Simulation summary

Within GGA-PBEsol, Nb3ZrC2N2 (space group P3m1) is found to have a DOS near EF (about ±0.2 eV) of 0.617 states/eV per atom, a G_VRH of 126.0 GPa, an isotropic Young's modulus in the Voigt–Reuss–Hill (VRH) scheme of 328.9 GPa, an elastic tensor component C11 of 496.0 GPa, an elastic tensor component C12 of 182.8 GPa and an elastic tensor component C13 of 113.2 GPa.
ZnLiCsS2 (space group C2/c) was studied in HSE, where its V/N equals 23.6 A^3/atom.
Within HSE, Pt2TiYCa (space group I-4m2) is found to have an elastic tensor component C33 of 129.0 GPa, an elastic tensor component C44 of 21.10 GPa, a VRH Poisson's ratio of 0.388, a longitudinal acoustic velocity (polycrystalline average) of 3.943 km s⁻¹, a vt (polycrystal) of 1.688 km s⁻¹ and a Debye temperature (elastic) of 199.9 K.
Within r²SCAN, Pt2KSe3 (space group R-3m) (cell parameters taken from RbPt2Se3) is found to have a mean nearest-neighbour (NN) spacing of 2.629 Å and a mean bond length between the K site and its 6 nearest neighbours of 3.525 Å.